Computed values

Mg₂Zn₄S₃Te₃ in Cm, In_Zn defect (next to 1 S and 3 Te), 1 in 12 by DFT (r2SCAN) -> lattice constant a 7.241 Å, b lattice parameter 12.54 Å, cell length c 6.823 Å, doped-site bond distance d_avg, averaged over the 4 nearest neighbours 2.687 Å, volume change per atom 2.412 %
SnGeSi in C2/m by PET-OMat-S (machine-learned potential) -> atomic volume 26.4 Å³ per atom
wurtzite aluminum arsenide in P6₃mc, (11-20) surface, 10.0 Å film by HSE06@PBE -> E_vac − E_VBM 5.85 eV [expt.: AlAs (F-43m): ionisation energy = 6 eV]
ordered InSe₀.₅S₀.₅ in R3m, sheet, 4 layers by rev-vdW-DF2 (remark: doubtful) -> E_vac − E_VBM 5.69 eV
Si₃C in R-3m, neutral V_Si defect (next to 4 Si), 32-atom cell, Si-rich by DFT (r2SCAN) -> ΔE_f 0.14 eV
HfWO₅ in Pmma, neutral V_W defect, 28-atom cell by DFT (r2SCAN) -> total spin magnetic moment of the cell 6 Bohr magnetons, largest atomic spin magnetic moment 0.964 Bohr magnetons
cubic tantalum carbide, (001) surface, 6.7 Å film by DFT (r2SCAN) -> mean nearest-neighbor separation 2.160 Å, film thickness measured between the outermost atomic centers 4.640 Å, minimum nearest-neighbour distance 2.079 Å
LaSbTe in Cmme, Nb_Sb defect, under +0.8% of biaxial strain in the (110) plane (on the ordered crystal's own axes), 1 in 8 by DFT (PBE) -> lattice constant a 6.211 Å, b lattice parameter 6.306 Å, cell length c 9.719 Å, doped-site bond distance d_avg, averaged over the 8 nearest neighbours 3.219 Å, volume change per atom -0.505 %
Mg3Cu3Ag2 in C222 by DFT (PBEsol) -> atomic volume 15.2 Å³ per atom
HfZr2Ti2N5 in Cm, O substituting for N (next to 1 Hf, 1 Ti and 4 Zr), 1 in 15 by DFT (PBE) -> density of states within about 0.4 eV of the Fermi energy 0.375 states/eV per atom
Bi2SSeTe, sheet by hybrid DFT (HSE06) (remark: doubtful) -> electron affinity χ 4.79 eV
ordered Hf₀.₅Zr₀.₅N in C2/m, (010) surface, 6.5 Å film by DFT (PBE) -> density of states within about 0.2 eV of the Fermi energy 0.469 states/eV per atom
Mg2Be4P3N in Cm, (010) surface, 3.5 Å film by DFT (PBEsol) -> mean nearest-neighbor separation 1.962 Å, film thickness measured between the outermost atomic centers 3.012 Å, minimum nearest-neighbour distance 1.622 Å
In₃GaAl₂N₆ in P3m1, neutral V_In defect (site 3 of 3), 36-atom cell, from the pure elements by PET-OMat-S (machine-learned potential) -> ΔE_f 5.67 eV
InGa₄As₂P₃ in P1 by PET-OMat-S+D3(BJ) (machine-learned potential) -> polycrystalline longitudinal elastic wave velocity v_l 5.119 km/s, polycrystalline transverse sound velocity 2.901 km/s, Debye temperature from elastic constants 341.5 K
Hf₃Zr₃C₅N in P31m by PET-MAD-S 1.6 (machine-learned potential) -> atomic volume 12.6 Å³ per atom